First-principles data

| Crystal | Space group | Functional | E$_f$ [eV/atom] |
|---|---|---|---|
| LiSr$_2$NTe | P4/mmm | SevenNet-l3i5 (machine-learned potential) | -1.01 |